## N₂ adsorbed on the Ir(111) surface with 1.9 preadsorbed EtCp ligands per nm², A = 1.61 nm²
rev-vdW-DF2 results
shortest bond from adsorbate N to surface Ir: 1.90 Å
N-N bond length within the adsorbate: 1.13 Å